Simulation summary

PBEsol ΔSCF on r²SCAN+rVV10 geometries predicts that a surface Ga atom (bonded to 3 N, and to W of the adsorbate; level with the adsorbate-free surface's top heavy atom) beside intact adsorbed W(CO)6 on bare GaN (10-10) substrate (adsorbate coverage of 1.01 per nm²) (remark: its lab check passed, but had no case like this; its calibration, in a metal, may not carry over; at best metastable, as a reacted form is lower) has a Ga 2p3/2 core-level binding energy (CLBE, from the surface's pre-adsorption vacuum level, aligned to one measured peak) of 1122.40 eV.